Simulation summary

Within PET-MAD-S 1.6 (machine-learned potential), MgHfN2 (I41/amd) is found to have a cell volume per atom of 11.1 A^3/atom.
Hf2Zr2Se7Te (Pm) (-1.5% uniaxial strain along [100]) was studied in HSE06+D3, where its cell volume per atom equals 26.2 A^3/atom.
BaAuGa2 (Cmcm, orthorhombic) was studied in GGA-PBEsol, where its cell volume per atom equals 23.9 A^3/atom.
Within rVV10, oxygen (P41212, tetragonal) (under 2 GPa) (remark: doubtful) is found to have a cell volume per atom of 14.3 A^3/atom.
Within r2SCAN+D3(BJ), Ti2ZrSe4Te2 (P-3m1, trigonal) is found to have a cell volume per atom of 25.0 A^3/atom.
Zr4HfSiN2 (P-6m2, hexagonal) (ε_biax = +2.4% in the (0001) plane) was studied in r2SCAN+SOC, where its cell volume per atom equals 17.2 A^3/atom.
Within rev-vdW-DF2, Au2WS4 (I-42m, tetragonal) (remark: doubtful) is found to have a cell volume per atom of 23.4 A^3/atom.
Within HSE, Zr2CoNiSi2 (R-3m, rhombohedral) is found to have a cell volume per atom of 16.5 A^3/atom.